Task: estimate the harmonic transition-state theory on r2SCAN+rVV10//rev-vdW-DF2 result for the reaction Ir(CH2CHCHCH2)(Cp)* → Ir(cyclo[CCHCHCHCH])(CH2CHCHCH2)* + H* on Ir(211) precovered with 7.7 O per nm² (slab area 1.82 × 10⁻¹⁴ cm² per cell) (remark: the same calculation in rev-vdW-DF2 missed its lab check on clean surfaces' barriers; may be too fast, as any rise to the separated fragments isn't counted).
Answer: log10 of the forward rate constant in s⁻¹ (200 °C) 1.9, log10 of the forward rate constant in s⁻¹ (300 °C) 3.8, log10 of the forward rate constant in s⁻¹ (400 °C) 5.1 and log10 of the reaction probability per collision from the gas (300 °C, if the layer doesn't block it) 0.0

Task: estimate the r2SCAN ΔSCF on HSE06 geometries result for a Si atom (bonded to 4 O at 1.58 to 1.70 Å; 2.3 Å from the defect's centre; 0.9 Å into the amorphous SiO2 from the interface) at interstitial H (charge +1; 1.7 Å into the amorphous SiO2 from the interface) in a stack of amorphous Hf₀.₅Zr₀.₅O₂ film on amorphous SiO₂ (remark: atoms' shifts narrowly missed their lab check; one small model of the interface; the frozen core made Si's shifts 12% too large in test molecules).
Answer: core-level Si 2p binding-energy shift (relative to the same atom without the defect) 1.03 eV

Task: estimate the ωB97M-V/SMD//B3LYP-D4 with no outer waters result for [Ni(NH₃)₂(H₂O)₄]³⁺(aq) (octahedral coordination, spin doublet).
Answer: HOMO energy -11.920 eV, LUMO energy (may be a diffuse state) -3.124 eV, continuum solvation energy -1968.3 kJ/mol and dipole moment (about the center of mass) 2.00 D

Q: What does r2SCAN give for an arsenic dangling bond backed by two Ga atoms and one As atom, near an Al₂O₃/GaAs(001) (As-terminated) interface (1.6 Å into the GaAs from interface 2, the lower As-terminated (001) face of GaAs against Al2O3, total charge 0, reaction: As-H + H2O → As-OH + H2) (remark: one path at one site in one model; a route with other bond changes is lower; an end point may not be fully relaxed; more than one step, with one saddle converged; the path dips below its start; a lower spin state wasn't relaxed; not checked against measurements)?
A: The forward barrier is 2.43 eV.

Task: estimate the HSE06-D3(BJ)//r2SCAN+rVV10 result for the etch reaction BaF2(s) + 2 CH3OH(g) → Ba(OCH3)2(g) + 2 HF(g) of BaF₂ bulk [Fm-3m] (remark: only r2SCAN+rVV10 has a lab check's verdict).
Answer: overall reaction energy per atom removed 5.47 eV

Task: estimate the r2SCAN result for an O atom (bonded to 2 In and 2 Zn; to 1 In and 2 Zn without the defect; 3.99 Å from the defect) at an O vacancy holding two H (charge 0; as two H on metals; the missing O was bonded to 1 In and 3 Zn; nearest metals In at 2.0 Å, Zn at 2.1 Å, Zn at 2.1 Å, Zn at 2.3 Å and In at 3.3 Å) in a-In-Zn-O (cation ratio In:Zn = 1:3) (remark: such values missed their lab check; a learned potential made the glass).
Answer: quadrupole coupling C_Q of ¹⁷O -1.67 MHz and field-gradient asymmetry η 0.67

Q: What does DD-PBE0 give for interstitial O in amorphous Ga-Zn oxide (Ga:Zn = 1:2) (at a site where it rests at charge 0 as a peroxide ion, with O bonded to Zn at 1.96 Å, Ga at 1.98 Å, and O bonded to Ga at 1.89 Å, Zn at 2.08 Å) (remark: a learned potential made the glass; not checked against measurements, and a related check on crystals missed; a single hole may be bound too weakly; one site in one model)?
A: The effective correlation energy U is -0.51 eV.

Q: What does r2SCAN+rVV10 give for the band of the scissor of CH2 bonded to C and Mo (one mode per cell) at the reacting site after the step O-MoCl4* + AlEt3 → O-MoEtCl3* + AlEt2Cl (earlier: MoCl5 binds at O-H and loses Cl as HCl) on hydroxylated α-cristobalite SiO₂(101) (single silanols, 4.9 OH/nm²) (computational cell 1.6 nm² in area) (remark: not checked against measurements; the product may have lower forms)?
A: The infrared intensity (per cell, field normal to the surface) is 4.4 km/mol.

Task: estimate the r2SCAN result for O_i near the SiO₂/Si₀.₇₅Ge₀.₂₅(110) interface, Si₀.₇₅Ge₀.₂₅ coherently strained to Si (8.7 Å into the Si0.75Ge0.25 from interface 1, bonded to 2 Si at charge 0, Fermi level at the VBM of Si0.75Ge0.25, against O2 molecules) (remark: one site in one model; not checked against measurements).
Answer: formation energy (charge 0) -2.54 eV

Q: What does r2SCAN-D4/SMD//B3LYP-D4 give for the aqueous cleavage of the Si-O bond of Si(OSi(OH)3)2(OH)-OSi(OH)3 (a cluster model of SiO2) by water (helped by H3PO4) (3 further explicit waters, etchant at 1 mol/L, associative path) (remark: this method missed its lab check)?
A: The Gibbs energy barrier at 25 °C (largest rise from the reactants or any minimum reached first) is 73.4 kJ/mol and the log10 of the Eyring rate per bond in s⁻¹ (25 °C, 1 mol/L of etchant) is -0.1.

Q: What does transition-state theory on RPBE with r2SCAN+rVV10's prefactor give for a Ge adatom on Pt(111) (remark: the same calculation in r2SCAN+rVV10 missed its lab check on barriers)?
A: The rate per path of hopping in the easiest direction (25 °C) is 3.4e+08 s⁻¹, the rate per path of hopping in the easiest direction (100 °C) is 2.1e+09 s⁻¹, the rate per path of hopping in the easiest direction (250 °C) is 1.6e+10 s⁻¹ and the rate per path of hopping in the easiest direction (400 °C) is 5.1e+10 s⁻¹.

Task: estimate the B3LYP-D4/C-PCM result for the third transition state in the aqueous cleavage of the Ge-Ge bond of GeH2(OH)-GeH3 (a cluster model of germanium) by OH⁻ with N(CH3)4⁺ (3 further explicit waters, etchant at 1 mol/L, its parts already together, associative path; at this point: H transfer).
Answer: Ge-Ge distance (bond to the leaving group) 4.222 Å and magnitude of the imaginary frequency 1378 cm-1

Task: estimate the rev-vdW-DF2 result for H₂ on N(CH₃)₂/Mo(321) at a precoverage of 3.6 N(CH₃)₂/nm² (slab area 1.11 × 10⁻¹⁴ cm² per cell) (remark: an adsorbed state may be short-lived; it may split as it lands).
Answer: net Bader charge on the adsorbate -0.20 e, work function change on adsorption -0.04 eV and highest harmonic wavenumber of the adsorbate 2354 cm-1

Task: estimate the r2SCAN result for the Y-Y pair (Y_La–Y_La) in A-type La₂O₃ (lowest-energy configuration for each charge state) (remark: not checked against measurements).
Answer: relaxation volume (charge -1, Fermi level at the valence band top) -12.3 Å³ and relaxation volume (charge -1, Fermi level at the conduction band bottom) -12.6 Å³

Task: estimate the r2SCAN+rVV10 result for Cu on Zn's site in MgZnSe2 [P-4m2] (an ordered alloy) (remark: the spin is unsure).
Answer: unpaired electrons (charge +1) 2, unpaired electrons (charge 0) 1, unpaired electrons (charge -1) 0.0, local moment on the Cu atom (charge +1, in its PAW sphere) 0.46 μB and local moment on the Cu atom (charge 0, in its PAW sphere) 0.38 μB

Q: What does r2SCAN+rVV10 with HSE06 band edges give for a Rh-on-Al substitution in Al₄Sb₃As [P4̄3m] (alloy with ordered site occupancies) (remark: a lower state may be missing; such peaks were too low in GaN)?
A: The emission peak if radiative (electron capture at charge +1) is 0.83 eV.

Q: What does RPBE on rescaled r2SCAN geometries give for decohesion between adjacent (112̄0) planes in Zn [P6₃/mmc] (cleaved between atomic layers spaced 1.30 Å apart) (remark: not checked against measurements)?
A: The rigid work of separation (both faces together, unrelaxed) is 1.791 J/m² and the peak traction (in rigid separation, estimated at r2SCAN's peak opening) is 11.6 GPa.

Task: estimate the r2SCAN result for a Na-on-Al substitution in PtAl₂ [Fm3̄m].
Answer: Bader charge of Na 0.76 e, magnetic moment of Na 0 μB, relaxation volume 6.3 Å³, shortest Na-Pt distance 2.69 Å and shortest Na-Al distance 3.00 Å

Q: What does PBEsol (partly with r2SCAN force constants) + T-matrix give for interstitial As in diamond (C) (+2 charge state with 1 unpaired e⁻) (remark: not checked against measurements; leaves out scattering by the defect's spin or reorientation; from a small supercell, whose images affect the defect strongly)?
A: The lowest resonant phonon-scattering frequency (sharp or broad, from the scattering phase shifts) is 6.3 THz.

Q: What does ωB97X-D3(BJ) give for TS(WOCl₄ + Si₂Cl₆ → WO(SiCl₃)Cl₃ + SiCl₄, gas-phase silylation) (on the singlet surface)?
A: The magnitude of the imaginary frequency is 164 cm-1, the W-Cl distance (additional bond between the two reactants) is 2.73 Å, the W-Cl Mayer bond order (additional bond between the two reactants) is 0.37 and the total Hirshfeld charge on the first reactant's atoms is 0.23 e.

Q: What does ωB97M-V/C-PCM//B3LYP-D4 give for the wet-etch step in which F⁻ cleaves the Si-O bond of Si(CH₂OH)(OH)₂-OSiH₃, a cluster representing a low-κ film or a silane monolayer, in aqueous solution (associative attack at 1 molar etchant, with 3 more water molecules included explicitly) (remark: this method missed its lab check)?
A: The Gibbs energy barrier at 25 °C (largest rise from the reactants or any minimum reached first) is 50.4 kJ/mol and the log10 of the Eyring rate per bond in s⁻¹ (25 °C, 1 mol/L of etchant) is 4.0.

Task: estimate the r2SCAN on HSE06 geometries result for the Te-vacancy pair (Te_P–V_Ga) in zinc-blende GaP [F4̄3m] (charge +1, spin 3/2, about C3v symmetry, nucleus: P with 4 Ga at 2.36 Å, 3.79 Å from the atom with the most spin, mean of 6 alike) (remark: the ground state is unsure; the isotropic part lacks core polarization).
Answer: isotropic ³¹P hyperfine coupling a 13.4 MHz and axial ³¹P hyperfine coupling b (A∥ = a + 2b) 6.55 MHz

Q: What does HSE06 give for the C-Zn pair (C_Al–Zn_Al) in corundum (Al₂O₃) (charge +2, spin 1, about C1 symmetry, nucleus: Al with 6 O at 1.79 to 2.00 Å, 3.32 Å from the atom with the most spin)?
A: The quadrupole coupling eQVzz/h of ²⁷Al is -4.30 MHz, the field-gradient asymmetry η is 0.44, the net spin on the atom (in its Voronoi cell) is -0.009 electrons, the net s spin on the atom (in its PAW sphere) is -0.003 electrons, the net p spin on the atom (in its PAW sphere) is -0.005 electrons and the net d spin on the atom (in its PAW sphere) is -0.001 electrons.

Task: estimate the harmonic transition-state theory on r2SCAN+rVV10//rev-vdW-DF2 result for HI* → H* + I* on NiSi(111) (Ni/Si-terminated) with 6.0 I/nm² preadsorbed (slab area 1.16 × 10⁻¹⁴ cm² per cell) (remark: the same calculation in rev-vdW-DF2 missed its lab check on clean surfaces' barriers; the surface itself rearranges; the layer rearranges into a higher form than its reference, and a lower one may exist).
Answer: log10 of the backward rate constant in s⁻¹ (300 °C, per site at unit coverages) 3.7